Relaxed structures from a DFT study of these cases:
- an O vacancy with added H near the interface of amorphous HfO2 on amorphous SiO2
- an O vacancy near the interface of amorphous HfO2 on amorphous SiO2

They can include metastable forms and reference structures, such as a clean host or a free molecule. Learned potentials proposed many of the starting structures, and made any amorphous part.

A periodic cell (HHf40O149Si35, charge +1), relaxed in r2SCAN:
225
Lattice="11 0 0 0 11 0 0 0 24.3671" pbc="T T T"
O 7.083 3.737 0.076
Hf 8.072 7.374 0.135
Si 8.031 2.412 0.17
Hf 3.345 10.736 0.221
O 1.229 3.265 0.569
O 0.845 8.716 0.566
O 7.011 1.317 0.903
Hf 4.371 7.578 0.906
O 9.338 2.814 1.08
Hf 10.641 4.617 1.141
O 6.281 8.023 1.22
O 1.684 0.226 1.328
O 9.074 8.739 1.397
Hf 10.843 10.366 1.369
O 8.746 5.866 1.504
Hf 7.294 10.094 1.47
O 9.034 0.177 1.929
O 4.024 0.883 1.859
O 3.529 9.277 1.858
Hf 2.265 2.093 2.066
O 0.685 5.865 2.287
O 4.211 3.361 2.503
O 3.462 6.697 2.484
Hf 5.713 1.955 2.55
O 0.224 1.386 2.955
O 7.403 3.011 2.967
O 0.21 9.097 3.007
O 5.886 10.898 2.974
Hf 9.29 1.883 3.107
O 9.834 4.123 3.219
Hf 7.925 4.978 3.184
Hf 1.639 7.598 3.233
O 7.553 9.134 3.272
O 1.563 3.465 3.404
Hf 9.344 8.25 3.405
Hf 3.758 10.436 3.494
O 5.993 5.471 3.629
Hf 4.018 5.069 3.669
O 2.689 1.065 3.974
O 8.209 0.602 4.316
Hf 0.396 4.951 4.344
O 8.335 6.637 4.342
O 10.913 7.063 4.409
O 2.801 8.766 4.447
O 2.196 5.973 4.603
O 5.661 1.941 4.748
H 6.438 2.499 4.946
Hf 6.745 10.065 4.858
Hf 1.141 1.94 4.999
O 10.021 2.325 5.181
O 4.746 10.241 5.217
O 3.891 3.875 5.324
O 9.258 9.059 5.298
O 7.626 4.355 5.466
O 6.184 8.179 5.501
O 4.497 6.297 5.557
O 0.315 0.113 5.664
Hf 6.554 6.198 5.695
O 1.291 3.852 5.827
O 10.165 5.258 6.039
Hf 9.171 0.289 6.066
Hf 4.145 8.394 6.128
Hf 9.837 7.269 6.224
Hf 4.384 2.248 6.465
Hf 9.098 3.567 6.606
Hf 2.756 5.169 6.58
O 2.41 1.63 6.663
O 8.249 1.76 7.076
O 8.054 6.766 7.058
O 0.468 8.027 7.114
Hf 0.814 10.067 7.246
O 2.781 9.744 7.33
O 3.153 7.044 7.424
O 4.953 0.554 7.505
O 5.887 2.936 7.641
O 9.761 10.32 7.77
O 3.426 3.674 7.923
O 5.089 8.767 7.898
O 10.964 3.045 8.001
O 1.269 5.497 8.024
O 5.828 5.786 8.078
Hf 6.743 1.072 8.325
Hf 1.786 2.24 8.543
O 8.766 4.22 8.513
O 0.865 0.465 8.705
Hf 1.679 7.41 8.792
Hf 4.026 10.338 8.939
Hf 7.793 6.051 8.957
Hf 10.818 4.64 9.235
O 9.799 6.501 9.223
Hf 5.101 4.062 9.282
Hf 4.912 7.381 9.334
O 3.353 1.284 9.47
O 8.454 1.203 9.649
O 3.187 8.497 9.649
O 0.43 8.941 9.553
O 6.101 10.476 9.6
Hf 10.063 10.836 9.737
O 6.946 7.628 9.791
O 3.793 5.793 9.911
O 5.98 2.234 10.067
O 6.856 4.676 10.228
O 1.381 3.536 10.263
O 1.07 6.272 10.492
Hf 7.989 2.981 10.61
O 9.062 9.288 10.648
O 9.853 3.75 10.915
Hf 10.414 7.693 10.88
O 3.98 3.647 11.023
Hf 7.055 9.366 11.009
O 10.833 0.928 11.14
O 3.885 10.582 11.245
O 5.123 8.331 11.276
Hf 4.183 1.665 11.395
Hf 2.585 5.079 11.47
Hf 0.269 2.631 11.916
O 8.974 6.651 11.871
O 7.37 10.92 12.148
Si 4.182 9.305 12.195
O 2.364 1.888 12.327
O 7.852 2.47 12.461
O 0.358 7.935 12.558
O 5.433 1.563 12.89
Si 7.004 1.204 13.049
O 1.066 4.366 12.966
O 3.499 5.925 12.995
O 7.272 8.22 12.971
O 2.936 8.693 13.015
Si 8.405 7.059 13.307
O 5.235 9.75 13.382
Si 1.862 1.438 13.844
O 0.335 1.925 13.788
O 2.005 10.869 13.994
O 7.723 5.859 14.138
Si 0.07 7.642 14.113
Si 6.177 8.683 14.147
O 9.682 4.185 14.242
O 9.463 7.804 14.29
Si 0.274 4.598 14.421
Si 4.339 6.053 14.369
O 5.374 7.322 14.405
Si 2.323 9.36 14.379
O 7.435 0.925 14.579
O 5.085 4.623 14.585
O 0.465 6.18 14.631
O 2.822 2.188 14.879
O 0.975 8.684 14.937
Si 8.427 4.77 15.123
O 7.058 9.396 15.299
O 3.418 9.307 15.563
O 7.248 3.813 15.723
O 3.488 6.301 15.743
O 0.738 3.916 15.805
Si 7.676 10.865 15.754
Si 5.63 3.92 15.951
O 9.228 10.921 16.247
O 4.975 2.463 16.256
Si 3.423 2.018 16.371
O 9.152 5.468 16.386
O 0.329 1.462 16.833
O 3.117 0.529 16.889
Si 3.381 9.957 17.044
O 6.852 0.295 17.066
Si 0.924 2.973 17.103
O 5.101 4.837 17.2
Si 4.23 6.219 17.194
Si 10.036 0.677 17.445
O 2.527 2.945 17.356
O 5.346 7.367 17.437
O 4.787 9.851 17.748
Si 8.965 5.737 17.961
O 2.379 9.102 17.978
O 9.176 1.827 18.233
O 7.658 6.583 18.209
Si 6.191 10.394 18.211
O 3.126 6.504 18.345
O 0.19 3.497 18.456
O 10.239 6.557 18.5
Si 6.47 7.544 18.59
O 7.042 9.061 18.565
O 10.416 10.602 18.602
O 8.738 4.356 18.761
Si 2.622 7.897 19.046
Si 9.72 3.124 19.052
O 5.997 0.292 19.518
O 1.243 7.612 19.772
Si 10.699 7.238 19.881
O 5.927 7.129 20.065
Si 9.924 10.213 20.1
O 3.669 8.393 20.199
O 9.887 8.603 20.221
O 8.456 10.796 20.431
Si 7.053 0.543 20.691
O 9.717 2.888 20.672
O 7.238 2.131 20.806
O 10.493 6.172 21.096
Si 4.75 7.572 21.086
O 10.943 10.877 21.181
Si 8.402 2.886 21.623
O 3.97 6.297 21.714
O 7.863 4.358 22.007
O 6.383 0.004 22.05
O 5.439 8.522 22.235
Si 0.469 0.326 22.63
O 1.031 1.865 22.591
O 1.07 7.492 22.627
O 5.245 4.232 22.655
Si 10.692 6.578 22.652
O 2.632 4.108 22.778
Si 3.913 5.143 22.866
O 8.586 2.076 23.041
Si 6.17 9.748 23.004
O 1.774 10.277 22.964
Si 6.726 4.66 23.131
O 9.464 7.464 23.153
Si 2.001 2.802 23.51
O 6.797 6.194 23.548
Si 1.632 8.665 23.546
O 10.794 5.33 23.696
O 7.541 9.356 23.788
O 10.499 0.036 23.862
O 3.23 8.599 23.851
O 3.112 1.792 24.134
O 3.965 5.897 24.29
O 5.311 10.284 24.297

A periodic cell (HHf40O149Si35, charge +1), relaxed in r2SCAN:
225
Lattice="11 0 0 0 11 0 0 0 24.3671" pbc="T T T"
O 7.063 3.731 0.079
Hf 8.06 7.395 0.134
Si 8.017 2.412 0.181
Hf 3.333 10.786 0.221
O 1.227 3.302 0.56
O 0.829 8.758 0.566
O 7.051 1.294 0.925
Hf 4.364 7.631 0.896
O 9.33 2.842 1.084
Hf 10.636 4.643 1.14
O 6.276 8.049 1.235
O 1.657 0.301 1.281
O 9.067 8.755 1.39
Hf 10.841 10.423 1.362
O 8.75 5.887 1.504
Hf 7.28 10.119 1.471
O 4.017 0.919 1.863
O 3.45 9.305 1.884
O 9.039 0.176 1.991
Hf 2.271 2.14 2.051
O 0.689 5.902 2.279
O 4.196 3.414 2.507
O 3.48 6.735 2.475
Hf 5.683 1.986 2.674
O 0.185 1.458 2.936
O 5.864 10.825 2.919
O 7.393 3.063 2.968
O 0.22 9.162 2.997
Hf 9.251 1.921 3.093
O 9.84 4.158 3.244
Hf 7.93 5.012 3.19
Hf 1.671 7.678 3.205
O 7.579 9.172 3.302
O 1.566 3.506 3.393
Hf 9.362 8.297 3.375
Hf 3.761 10.492 3.496
O 6.011 5.539 3.642
Hf 4.038 5.114 3.666
O 2.575 1.044 3.911
Hf 0.439 5.02 4.301
O 8.374 6.694 4.349
O 8.145 0.661 4.362
O 10.946 7.133 4.397
O 2.775 8.79 4.474
O 5.351 1.712 4.604
O 2.231 6.009 4.591
Hf 6.699 10.12 4.841
Hf 1.125 1.982 4.961
O 9.986 2.306 5.184
O 4.714 10.197 5.224
O 3.92 3.908 5.326
O 9.296 9.142 5.298
O 7.67 4.431 5.449
O 6.211 8.218 5.518
O 0.327 0.131 5.622
O 4.514 6.33 5.567
Hf 6.567 6.249 5.694
O 1.286 3.882 5.805
Hf 9.221 0.263 6
O 10.216 5.319 6.021
Hf 4.146 8.388 6.13
Hf 9.839 7.326 6.19
Hf 4.457 2.198 6.308
Hf 9.148 3.681 6.514
O 2.442 1.636 6.597
Hf 2.773 5.161 6.58
O 8.088 6.797 7.064
O 0.455 8.054 7.136
Hf 0.852 10.09 7.189
O 8.466 1.778 7.253
O 2.791 9.705 7.339
O 3.156 7.027 7.442
O 4.906 0.509 7.511
O 5.926 2.853 7.583
O 9.817 10.365 7.763
O 3.439 3.684 7.929
O 5.086 8.749 7.917
O 0.02 3.016 8
O 1.266 5.496 8.021
O 5.851 5.762 8.056
H 8.858 1.669 8.196
Hf 6.66 0.971 8.299
O 8.814 4.227 8.441
Hf 1.856 2.236 8.491
O 0.956 0.425 8.69
Hf 1.669 7.399 8.787
Hf 7.815 6.03 8.942
Hf 3.991 10.299 8.961
Hf 5.12 4.009 9.232
Hf 10.844 4.607 9.229
O 9.807 6.464 9.275
Hf 4.919 7.348 9.334
O 3.381 1.272 9.479
O 8.539 1.196 9.586
O 0.429 8.928 9.612
O 6.097 10.454 9.608
O 3.181 8.458 9.668
O 6.955 7.593 9.798
Hf 10.178 10.724 9.753
O 3.824 5.755 9.908
O 6.012 2.196 10.042
O 6.892 4.633 10.187
O 1.407 3.515 10.26
O 1.095 6.256 10.5
Hf 7.987 2.938 10.61
O 9.071 9.237 10.661
O 9.857 3.704 10.888
Hf 10.425 7.635 10.925
O 4.018 3.616 11.001
Hf 7.069 9.329 11.022
O 10.857 0.889 11.135
O 3.872 10.553 11.246
O 5.132 8.308 11.276
Hf 4.181 1.643 11.396
Hf 2.61 5.045 11.449
Hf 0.286 2.607 11.896
O 8.999 6.618 11.939
O 7.391 10.918 12.111
Si 4.189 9.281 12.196
O 2.375 1.874 12.333
O 7.853 2.457 12.463
O 0.375 7.932 12.589
O 5.44 1.535 12.882
Si 7.011 1.181 13.038
O 1.052 4.346 12.954
O 3.502 5.896 12.985
O 7.292 8.216 12.989
O 2.958 8.67 13.036
Si 8.423 7.06 13.361
O 5.257 9.742 13.365
Si 1.859 1.42 13.846
O 0.332 1.902 13.771
O 2.004 10.848 13.99
Si 0.088 7.634 14.143
O 9.665 4.178 14.241
O 7.724 5.88 14.203
Si 6.176 8.671 14.152
O 9.483 7.817 14.332
Si 0.263 4.58 14.409
Si 4.334 6.039 14.36
O 5.365 7.313 14.386
Si 2.345 9.347 14.394
O 7.442 0.891 14.563
O 5.088 4.615 14.588
O 0.463 6.158 14.634
O 2.813 2.174 14.884
O 1.011 8.658 14.971
Si 8.429 4.756 15.15
O 7.045 9.377 15.315
O 3.451 9.324 15.571
O 7.243 3.802 15.739
O 3.481 6.298 15.731
O 0.727 3.892 15.79
Si 7.66 10.852 15.76
Si 5.624 3.92 15.961
O 4.958 2.469 16.269
O 9.203 10.917 16.27
Si 3.408 2.02 16.38
O 9.176 5.426 16.414
O 0.306 1.46 16.843
O 3.104 0.532 16.901
O 6.808 0.302 17.047
Si 0.903 2.972 17.104
Si 3.375 9.963 17.057
O 5.096 4.849 17.201
Si 4.22 6.228 17.184
O 2.506 2.947 17.359
O 5.329 7.388 17.417
Si 10.013 0.682 17.461
O 4.76 9.862 17.804
Si 8.951 5.738 17.976
O 2.357 9.098 17.963
O 9.154 1.837 18.244
O 7.632 6.586 18.163
Si 6.179 10.408 18.217
O 3.116 6.509 18.336
O 0.164 3.51 18.448
O 10.209 6.579 18.516
O 7.042 9.074 18.541
Si 6.46 7.559 18.565
O 10.393 10.608 18.616
O 8.717 4.371 18.797
Si 2.609 7.901 19.038
Si 9.702 3.134 19.064
O 6.007 0.312 19.519
O 1.234 7.611 19.767
Si 10.689 7.251 19.893
O 5.922 7.153 20.044
Si 9.912 10.226 20.12
O 3.657 8.406 20.185
O 9.888 8.618 20.247
O 8.441 10.797 20.459
Si 7.045 0.559 20.708
O 9.712 2.896 20.683
O 7.234 2.146 20.818
O 10.491 6.183 21.106
Si 4.745 7.589 21.069
O 10.934 10.912 21.181
Si 8.398 2.901 21.637
O 3.967 6.313 21.694
O 7.854 4.372 22.019
O 6.352 0.025 22.058
O 5.43 8.534 22.224
Si 0.45 0.364 22.631
O 1.017 1.901 22.593
O 1.057 7.531 22.628
O 5.231 4.256 22.662
Si 10.686 6.606 22.658
O 2.621 4.149 22.774
Si 3.906 5.177 22.862
Si 6.152 9.76 23.004
O 1.754 10.317 22.963
O 8.584 2.09 23.051
Si 6.715 4.666 23.145
O 9.45 7.482 23.151
Si 1.996 2.838 23.501
Si 1.616 8.708 23.546
O 6.79 6.199 23.567
O 10.795 5.36 23.702
O 7.525 9.368 23.781
O 10.467 0.07 23.854
O 3.213 8.647 23.85
O 3.119 1.833 24.114
O 3.959 5.954 24.275
O 5.288 10.275 24.302

A periodic cell (HHf40O149Si35, charge +1), relaxed in r2SCAN:
225
Lattice="11 0 0 0 11 0 0 0 24.3671" pbc="T T T"
O 7.085 3.718 0.075
Hf 8.073 7.402 0.138
Si 8.038 2.399 0.164
Hf 3.351 10.766 0.223
O 1.245 3.298 0.576
O 0.836 8.748 0.58
O 7.085 1.275 0.915
Hf 4.374 7.613 0.902
O 9.362 2.826 1.059
Hf 10.667 4.648 1.135
O 6.285 8.051 1.23
O 1.694 0.257 1.306
O 9.091 8.779 1.375
Hf 10.856 10.413 1.41
Hf 7.291 10.115 1.473
O 8.762 5.945 1.563
O 4.043 0.898 1.871
O 3.494 9.287 1.877
O 9.048 0.168 2.091
Hf 2.285 2.108 2.066
O 0.723 5.872 2.273
O 4.2 3.386 2.512
O 3.494 6.71 2.484
Hf 5.692 1.975 2.662
O 0.223 1.402 2.905
O 7.412 3.059 2.939
O 5.882 10.8 2.946
Hf 9.317 1.971 3.046
O 0.228 9.107 3.012
O 9.857 4.143 3.2
Hf 7.929 5.011 3.227
Hf 1.67 7.617 3.223
O 7.604 9.133 3.276
O 1.56 3.453 3.416
Hf 9.375 8.223 3.352
Hf 3.793 10.449 3.5
Hf 4.035 5.086 3.681
O 6.009 5.491 3.678
O 2.622 1.016 3.936
O 7.969 0.818 4.348
Hf 0.425 4.952 4.339
O 8.378 6.654 4.392
O 10.939 7.06 4.386
O 2.805 8.752 4.463
O 5.467 1.778 4.634
O 2.213 5.968 4.596
H 7.302 1.435 4.73
Hf 6.71 9.929 4.865
Hf 1.141 1.919 4.99
O 10.004 2.28 5.136
O 4.745 10.166 5.243
O 3.896 3.871 5.324
O 9.278 9.088 5.257
O 7.677 4.37 5.482
O 6.182 8.102 5.528
O 4.484 6.267 5.586
O 0.308 0.084 5.662
O 1.295 3.833 5.829
Hf 6.545 6.128 5.785
O 10.182 5.239 6.031
Hf 9.176 0.206 6.078
Hf 4.124 8.347 6.131
Hf 9.825 7.249 6.175
Hf 4.471 2.192 6.33
O 2.453 1.613 6.616
Hf 9.126 3.53 6.605
Hf 2.764 5.137 6.588
O 8.244 1.7 7.041
O 8.08 6.772 7.082
O 0.444 8.016 7.106
O 2.773 9.715 7.338
Hf 0.82 10.047 7.252
O 3.152 7.017 7.445
O 4.97 0.536 7.509
O 5.899 2.921 7.603
O 9.733 10.327 7.765
O 3.423 3.681 7.938
O 5.088 8.749 7.896
O 10.971 3.026 7.981
O 1.258 5.489 8.025
O 5.856 5.769 8.033
Hf 6.731 1.086 8.344
Hf 1.83 2.237 8.488
O 8.773 4.197 8.502
O 0.854 0.47 8.683
Hf 1.671 7.401 8.785
Hf 4.037 10.322 8.931
Hf 7.816 6.041 8.968
Hf 5.099 4.037 9.246
Hf 10.83 4.614 9.227
O 9.808 6.468 9.266
Hf 4.914 7.369 9.338
O 3.347 1.263 9.463
O 0.426 8.947 9.533
O 8.47 1.212 9.643
O 6.112 10.466 9.601
O 3.191 8.477 9.653
Hf 10.073 10.844 9.746
O 6.95 7.612 9.793
O 3.824 5.77 9.904
O 5.99 2.223 10.04
O 1.389 3.519 10.247
O 6.856 4.667 10.212
O 1.097 6.28 10.5
Hf 7.998 2.984 10.61
O 9.069 9.283 10.638
O 9.863 3.733 10.914
Hf 10.427 7.694 10.888
O 3.989 3.626 11.002
Hf 7.065 9.356 11.011
O 10.838 0.897 11.166
O 3.887 10.567 11.237
O 5.131 8.321 11.276
Hf 4.174 1.649 11.387
Hf 2.6 5.065 11.454
Hf 0.287 2.619 11.905
O 8.997 6.659 11.896
O 7.385 10.92 12.136
Si 4.189 9.296 12.192
O 2.37 1.877 12.328
O 7.844 2.473 12.458
O 0.362 7.975 12.562
O 5.434 1.55 12.873
O 1.07 4.357 12.949
Si 7.006 1.199 13.04
O 3.507 5.917 12.98
O 7.286 8.228 12.978
O 2.951 8.69 13.026
Si 8.422 7.074 13.328
O 5.247 9.753 13.372
Si 1.866 1.436 13.848
O 0.34 1.927 13.783
O 2.008 10.867 14
Si 0.083 7.656 14.115
Si 6.181 8.686 14.147
O 9.681 4.188 14.235
O 7.735 5.878 14.159
O 9.478 7.824 14.308
Si 0.275 4.598 14.403
Si 4.34 6.054 14.356
O 5.375 7.325 14.392
Si 2.342 9.361 14.389
O 7.436 0.92 14.57
O 5.091 4.628 14.581
O 0.469 6.18 14.6
O 2.826 2.194 14.877
O 1.001 8.674 14.953
Si 8.436 4.773 15.13
O 7.054 9.397 15.306
O 3.441 9.325 15.57
O 7.251 3.823 15.728
O 3.484 6.309 15.726
O 0.742 3.924 15.789
Si 7.665 10.872 15.757
Si 5.632 3.934 15.953
O 4.97 2.482 16.265
O 9.21 10.931 16.27
Si 3.419 2.033 16.374
O 9.176 5.457 16.392
O 0.313 1.481 16.834
O 3.111 0.544 16.89
O 6.817 0.312 17.05
Si 0.914 2.991 17.096
Si 3.376 9.973 17.052
O 5.103 4.862 17.194
Si 4.223 6.239 17.18
O 2.516 2.959 17.354
O 5.33 7.399 17.419
Si 10.021 0.701 17.457
O 4.764 9.873 17.792
Si 8.958 5.76 17.957
O 2.363 9.113 17.969
O 9.158 1.859 18.229
O 7.641 6.607 18.155
Si 6.18 10.419 18.215
O 3.117 6.519 18.33
O 0.173 3.528 18.44
O 10.219 6.595 18.502
Si 6.463 7.569 18.565
O 7.039 9.085 18.55
O 10.412 10.645 18.628
O 8.726 4.392 18.776
Si 9.708 3.154 19.049
Si 2.616 7.91 19.038
O 5.999 0.325 19.517
O 1.24 7.623 19.767
Si 10.694 7.265 19.883
O 5.93 7.15 20.043
Si 9.915 10.243 20.122
O 3.666 8.405 20.188
O 9.893 8.634 20.232
O 8.44 10.811 20.441
Si 7.044 0.568 20.7
O 9.715 2.91 20.666
O 7.234 2.155 20.814
O 10.493 6.196 21.095
Si 4.753 7.585 21.07
O 10.912 10.911 21.22
Si 8.405 2.906 21.624
O 3.98 6.306 21.696
O 7.866 4.376 22.018
O 6.362 0.023 22.052
O 5.441 8.53 22.226
O 1.018 1.896 22.614
Si 10.688 6.61 22.648
O 1.061 7.53 22.632
Si 0.444 0.362 22.666
O 5.246 4.251 22.666
O 2.635 4.133 22.777
Si 3.917 5.168 22.863
O 8.602 2.086 23.032
Si 6.166 9.759 23.001
O 1.75 10.312 22.98
Si 6.73 4.662 23.148
O 9.451 7.484 23.142
Si 2.009 2.829 23.515
O 6.806 6.189 23.588
Si 1.62 8.701 23.559
O 10.793 5.363 23.694
O 7.538 9.37 23.779
O 10.478 0.083 23.909
O 3.22 8.636 23.853
O 3.124 1.819 24.131
O 3.963 5.94 24.276
O 5.307 10.28 24.299

A periodic cell (HHf40O149Si35, charge +3), relaxed in HSE06:
225
Lattice="11 0 0 0 11 0 0 0 24.3671" pbc="T T T"
O 7.187 3.762 0.139
Si 8.125 2.429 0.206
Hf 3.321 10.727 0.305
O 1.282 3.075 0.428
O 0.957 8.709 0.524
O 7.16 1.294 0.945
Hf 4.377 7.599 0.908
O 9.432 2.843 1.135
O 9.183 8.821 1.096
O 6.263 8.121 1.155
Hf 10.834 10.288 1.18
O 1.591 0.337 1.339
Hf 10.985 4.438 1.256
Hf 7.389 10.122 1.369
O 8.511 6.23 1.692
O 4.029 0.884 1.948
O 9.185 0.212 2.018
O 3.478 9.324 2.002
Hf 2.274 2.16 2.092
O 0.238 6.272 2.341
O 4.198 3.348 2.491
O 3.393 6.748 2.471
Hf 5.707 1.935 2.681
O 1.576 4.103 2.735
Hf 9.546 7.712 2.824
O 0.165 9.076 2.891
O 6.004 10.697 2.892
O 7.427 2.982 3.04
O 0.307 1.851 3.141
Hf 9.263 1.913 3.13
O 7.866 8.929 3.072
O 9.791 4.183 3.234
Hf 7.831 5.005 3.232
Hf 1.709 7.79 3.26
Hf 3.88 5.061 3.558
Hf 3.871 10.566 3.602
O 5.898 5.436 3.67
O 2.543 1.085 3.985
Hf 0.292 5.141 4.29
O 8.446 6.627 4.347
O 8.114 0.488 4.438
O 10.911 7.277 4.519
O 2.822 8.899 4.545
O 5.157 1.636 4.553
O 2.13 6.074 4.573
Hf 6.997 9.711 4.585
Hf 1.038 1.838 5.11
O 9.9 2.205 5.273
O 3.833 3.92 5.267
O 4.98 10.101 5.254
O 6.145 7.983 5.39
O 1.251 3.822 5.504
O 7.588 4.361 5.476
O 4.38 6.266 5.605
O 8.711 9.26 5.735
Hf 6.419 6.058 5.807
O 0.26 0.071 5.855
O 10.102 5.268 6.036
Hf 9.232 0.294 6.104
Hf 9.658 7.351 6.122
Hf 4.137 8.327 6.1
Hf 4.378 2.311 6.297
Hf 2.68 5.199 6.523
H 5.124 10.848 6.511
Hf 9.039 3.572 6.608
O 2.455 1.674 6.674
O 8.077 1.646 7.085
O 7.974 6.697 7.061
O 0.3 8.05 7.146
O 5.09 0.47 7.309
O 3.089 7.052 7.425
O 2.712 9.819 7.386
Hf 0.731 10.02 7.521
O 5.754 2.935 7.677
O -0.001 3.051 7.921
O 3.348 3.78 7.907
O 5.045 8.789 7.878
O 9.672 10.483 7.908
O 1.19 5.503 7.954
O 5.772 5.796 8.054
O 8.738 4.21 8.516
Hf 6.669 1.253 8.551
Hf 1.818 2.265 8.566
Hf 1.612 7.364 8.768
O 0.838 0.534 8.888
Hf 7.787 6.088 8.975
Hf 3.972 10.286 8.97
Hf 10.796 4.628 9.216
Hf 5.002 4.115 9.285
O 9.774 6.487 9.265
Hf 4.88 7.384 9.331
O 3.49 1.303 9.379
O 0.423 8.957 9.523
O 3.148 8.488 9.633
O 6.076 10.545 9.58
O 8.409 1.379 9.713
O 6.914 7.689 9.737
O 3.778 5.813 9.937
Hf 9.954 10.974 9.877
O 5.975 2.352 10.129
O 1.335 3.515 10.249
O 6.791 4.769 10.229
O 1.048 6.255 10.46
Hf 7.961 3.145 10.727
O 9.04 9.319 10.667
O 9.849 3.81 10.939
Hf 10.391 7.711 10.893
O 3.901 3.648 11.015
Hf 7.024 9.373 11.047
O 5.089 8.367 11.232
O 3.827 10.586 11.224
O 10.705 0.956 11.329
Hf 4.122 1.67 11.421
Hf 2.556 5.109 11.524
O 8.939 6.677 11.843
Hf 0.251 2.679 11.983
O 7.377 10.993 12.068
Si 4.154 9.318 12.19
O 2.318 1.883 12.34
O 7.787 2.545 12.529
O 0.371 7.857 12.551
O 5.403 1.547 12.858
O 7.267 8.229 12.946
Si 6.982 1.222 13.042
O 1.071 4.397 12.992
O 3.503 5.933 13.012
O 2.932 8.715 13.028
Si 8.399 7.063 13.3
O 5.264 9.757 13.319
O 0.339 1.989 13.845
Si 1.839 1.435 13.882
O 1.937 10.862 13.969
O 7.732 5.86 14.122
Si 0.072 7.621 14.12
Si 6.174 8.688 14.135
O 9.689 4.204 14.256
O 9.467 7.808 14.256
Si 4.35 6.055 14.389
O 5.369 7.335 14.372
Si 2.303 9.375 14.395
O 7.421 0.892 14.543
Si 0.276 4.596 14.476
O 5.094 4.628 14.588
O 0.465 6.176 14.676
O 2.848 2.135 14.892
O 0.962 8.679 14.926
Si 8.427 4.784 15.138
O 7.072 9.386 15.265
O 3.401 9.346 15.566
O 7.252 3.817 15.71
Si 7.689 10.853 15.731
O 0.739 3.891 15.836
O 3.522 6.314 15.762
Si 5.638 3.913 15.953
O 4.989 2.454 16.241
O 9.237 10.933 16.207
Si 3.448 1.998 16.394
O 9.13 5.492 16.4
O 3.156 0.522 16.941
O 0.349 1.418 16.858
O 6.846 0.27 17.022
Si 0.938 2.932 17.129
Si 3.395 9.947 17.074
O 5.106 4.81 17.204
Si 4.265 6.205 17.214
Si 10.05 0.62 17.446
O 2.541 2.929 17.356
O 5.41 7.322 17.443
O 4.811 9.803 17.75
Si 8.98 5.682 17.995
O 2.4 9.082 17.999
Si 6.218 10.368 18.183
O 9.219 1.748 18.284
O 7.705 6.552 18.304
O 3.164 6.496 18.357
O 0.209 3.452 18.475
O 7.082 9.046 18.533
O 10.366 10.469 18.545
O 10.275 6.436 18.567
Si 6.514 7.53 18.606
O 8.739 4.268 18.723
Si 9.745 3.071 19.067
Si 2.633 7.871 19.063
O 6.068 0.297 19.468
O 1.258 7.567 19.78
Si 10.735 7.139 19.934
O 5.953 7.159 20.082
Si 9.93 10.104 20.067
O 3.657 8.352 20.239
O 9.899 8.499 20.252
O 8.486 10.711 20.474
Si 7.099 0.509 20.666
O 9.767 2.885 20.692
O 7.321 2.085 20.822
Si 4.765 7.548 21.097
O 0.024 10.789 21.065
O 10.606 6.067 21.163
Si 8.459 2.859 21.642
O 4.052 6.245 21.744
O 6.329 0.013 21.988
O 7.886 4.319 22.024
O 5.417 8.514 22.256
O 1.189 1.763 22.443
Si 0.559 0.258 22.493
O 5.282 4.152 22.744
Si 10.811 6.454 22.722
O 1.164 7.407 22.653
O 2.712 4.053 22.783
Si 3.975 5.104 22.899
O 1.837 10.212 22.908
Si 6.095 9.795 22.965
O 8.662 2.093 23.082
Si 6.766 4.606 23.154
O 9.531 7.287 23.181
Si 2.122 2.679 23.405
O 6.777 6.155 23.512
Si 1.716 8.628 23.493
O 10.548 0.007 23.708
O 7.505 9.4 23.698
O 10.971 5.284 23.854
O 3.293 8.61 23.894
O 3.221 1.7 24.087
O 4.004 5.894 24.32
Hf 7.996 7.434 24.331
O 5.28 10.35 24.271
